First-principles data

[TASK] C dangling bond (three Si back bonds) near the interface of SiO₂ with the polar faces of 4H-SiC, distance from interface 2 1.0 Å, within 4H-SiC, (000-1) C-face in contact with SiO₂ (remark: one site in one model; shallow levels aren't counted): most stable defect charge state at the valence-band edge of 4H-SiC = 0.00 e, stable defect charge in the n-type limit (E_F = E_CBM) of 4H-SiC = -1 e